harmonic transition-state theory on r²SCAN+rVV10//rev-vdW-DF2 gives the reaction Rh(acac)(cod)* + H* → Rh(cod)* + Hacac* on Rh(111) precovered with 5.1 H per nm² (1.57 nm² cell, Hacac: acetylacetone (enol), acac: acetylacetonate, cod: 1,5-cyclooctadiene) (remark: the same calculation in rev-vdW-DF2 missed its lab check on clean surfaces' barriers; a lower path, on which other bonds change too, may exist; the slab's lower magnetic state isn't used; may be too fast, as any rise to the separated fragments isn't counted) a log10 k_fwd (s⁻¹ per site, unit coverages) at 200 °C of -0.8, a log10 k_fwd (s⁻¹ per site, unit coverages) at 300 °C of 1.9 and a log10 k_fwd (s⁻¹ per site, unit coverages) at 400 °C of 3.8. harmonic transition-state theory on r²SCAN+rVV10//rev-vdW-DF2 predicts that scission of surface-bound Ir(CH2CHCH2)(CO)3 into surface-bound Ir(CH2CHCH2)(CO)2 and CO on Ir(111) predosed with O to 7.4 atoms/nm² (1.61 nm² cell) (remark: the same calculation in rev-vdW-DF2 missed its lab check on clean surfaces' barriers; a ligand is bound by another atom than usual; an adsorbed state may be short-lived; may be too fast, as any rise to the separated fragments isn't counted) has a log10 of the forward rate constant in s⁻¹ at 200 °C of 12.2, a log10 of the forward rate constant in s⁻¹ at 300 °C of 12.3 and a log10 of the forward rate constant in s⁻¹ at 400 °C of 12.4. harmonic transition-state theory on rev-vdW-DF2 gives the reaction Ru(PhEt)(chd)* → Ru(cyclo[C(CH2CH2)CHCHCHCHCH])(chd)* + H* on Ru(10-15) precovered with 5.9 O per nm² (1.69 nm² cell, PhEt: ethylbenzene, chd: 1,3-cyclohexadiene) (remark: this method missed its lab check on clean surfaces' barriers; a bond is so stretched that an adsorbate may be little more than its pieces; the layer rearranges into a higher form than its reference, and a lower one may exist; the search may have missed a lower arrangement of the layer; may be too fast, as any rise to the separated fragments isn't counted) a log10 of the forward rate constant in s⁻¹ at 200 °C of 6.9, a log10 of the forward rate constant in s⁻¹ at 300 °C of 7.9 and a log10 of the forward rate constant in s⁻¹ at 400 °C of 8.5.